DFT results

Task: estimate the AM05 result for Ba2AlAgO4 (P4/mmm).
Answer: calculated energy band gap 1.9 eV

Q: What does DD-r2SCANH give for moganite (silica) (-1.5% [100] uniaxial strain)?
A: The calculated energy band gap is 10.4 eV.
As measured, unstrained SiO2 (amorphous, fused silica) has a band gap of 8.9 eV.

Task: estimate the PET-OMat-S (machine-learned potential) result for HfTiIr₄Zn₂ (I4̄m2) (-0.8% (001) biaxial strain).
Answer: elastic strain energy 0.610 meV per atom and ⟨σ∥⟩ (tension positive) -0.690 GPa

Q: What does PET-OMat-S (machine-learned potential) give for Sc₄PSeS₂ (P2/m) (-2% (100) biaxial strain)?
A: The elastic strain energy is 6.807 meV per atom and the ⟨σ∥⟩ (tension positive) is -2.897 GPa.

Q: What does MACE-MPA-0 (machine-learned potential) give for La₃Cu₂Ge₄ (C2/m) (remark: without LO-TO splitting)?
A: The top zone-centre optical mode is 221 cm⁻¹.

Task: estimate the r2SCAN+rVV10 result for TaMoSSe₃ (P3m1).
Answer: density of states within about 0.2 eV of the Fermi energy 0.475 states/eV per atom

Q: What does OFR2 give for Sc₃Ni₂Ag (P4/mmm) (-1.2% (100) biaxial strain)?
A: The density of states within about 0.2 eV of the Fermi energy is 0.704 states/eV per atom.

Q: What does r²SCAN give for BaPbAs (P21/m)?
A: The density of states within about 0.2 eV of the Fermi energy is 0.565 states/eV per atom.

Q: What does r²SCAN give for TiNb₃Co₈ (P3m1) (remark: doubtful)?
A: The net magnetic moment μ is 0.8 μB/atom.

Task: estimate the optB86b-vdW result for ThCr₂Ge₂ (I4/mmm) (P = 7.5 GPa).
Answer: net magnetic moment μ 0.0 μB/atom

Q: What does HSE give for BeCd₃Se₂Te₂ (Pmm2)?
A: The calculated energy band gap is 1.5 eV.

Task: estimate the MACE-MPA-0 (machine-learned potential) result for Cd3Hg2ZnTe6 (Cm).
Answer: average volume per atom 36 Å^3/atom

Task: estimate the r²SCAN result for SiGe (Pmma).
Answer: theoretical density 3.920 g cm⁻³, avg. NN distance rNN 2.385 angstrom, cell length a 3.921 angstrom, lattice parameter b 3.926 angstrom, unit-cell parameter c 5.544 angstrom and avg. NN distance at the Si site (4 neighbors) 2.385 angstrom

Q: What does r²SCAN give for Mg₅OSe₄ (Immm)?
A: The electron band mass is 0.22 m0.

Task: estimate the r²SCAN result for K₂InGaSb₂ (Cm) (remark: doubtful: the gap is so narrow that the bands may be inverted).
Answer: electron band mass 0.15 m0

Q: What does PET-OMat-S (machine-learned potential) give for CoIr₄Zn (P4/mmm)?
A: The average volume per atom is 14 Å^3/atom.

Task: estimate the GGA-PBEsol result for PbGe₂S₃ (P2₁/m).
Answer: avg. NN distance at the S site (6 neighbors) 2.786 angstrom

Task: estimate the LDA result for RbAg₃F₆ (Cmmm).
Answer: density of states within about 0.2 eV of the Fermi energy 0.416 states/eV per atom

Task: estimate the r²SCAN result for Zn2SbNi3O8 (R-3m) (remark: not the ground state).
Answer: average volume per atom 11 Å^3/atom

Q: What does MACE-MPA-0 (machine-learned potential) give for Mn₆CN₂ (P3̄1m) (P = 10 GPa)?
A: The GH is 105.3 GPa, the polycrystalline Young's modulus (Hill) is 271.3 GPa, the single-crystal elastic constant C11 is 320.0 GPa, the single-crystal elastic constant C12 is 141.7 GPa, the single-crystal elastic constant C13 is 158.1 GPa and the single-crystal elastic constant C33 is 381.0 GPa.

Task: estimate the GGA-PBEsol result for layered perovskite K₂SrTa₂O₇.
Answer: cell length a 3.976 angstrom, unit-cell parameter c 21.72 angstrom, theoretical density 6.188 g cm⁻³ and avg. NN distance rNN 2.142 angstrom
Experimentally, it has a = 3.977, c = 21.706 Å (Ruddlesden-Popper type).

Task: estimate the HSE result for RbSeO2F (P21/m).
Answer: calculated Eg^dir 5.219 eV

Task: estimate the PET-OMat-S (machine-learned potential) result for Ba5SnS6 (C2/m) (+3% biaxial strain in the (100) plane, other dimensions held).
Answer: elastic strain energy 16.27 meV per atom and ⟨σ∥⟩ (tension positive) 2.570 GPa

Q: What does rVV10 give for CO2 (Pbcn)?
A: The electron band mass is 0.71 m0.

Task: estimate the HSE result for Y₂MnNi₄P₃ (P4̄m2).
Answer: net magnetic moment μ 0.4 μB/atom

Task: estimate the r²SCAN result for In2B2PAs3 (Cm) (-0.75% biaxial strain in the (010) plane).
Answer: average volume per atom 20 Å^3/atom

Q: What does rVV10 give for CoNi₃Al₄ (P4/mmm)?
A: The average volume per atom is 12 Å^3/atom.

Q: What does GGA-PBEsol give for Hf₂ZrNi₄As₄ (I4̄2m) (with the lattice vectors of Hf₂ZrNi₄Sb₄) (remark: doubtful)?
A: The electron band mass is 0.49 m0.

Task: estimate the GGA-PBEsol result for Au₃Ag₂Zn (Cmmm) (-0.5% [100] uniaxial strain).
Answer: density of states within about 0.4 eV of the Fermi energy 0.275 states/eV per atom, elastic strain energy 0.032 meV per atom and longitudinal stress in uniaxial tension (+) or compression (−) -0.205 GPa

Task: estimate the GGA-PBEsol result for SrCa₄MgS₆ (C2/m).
Answer: average volume per atom 22 Å^3/atom

Task: estimate the rev-vdW-DF2 result for In₂Ga₄SeS₅ (Cm).
Answer: harmonic average of the effective mass of holes over crystal directions 0.289 m0

Q: What does HSE give for SbPSe (P4/nmm) (remark: doubtful: it relaxed to a cell whose proportions differ from the given one's by over 8%)?
A: The density of states within about 0.2 eV of the Fermi energy is 0.397 states/eV per atom.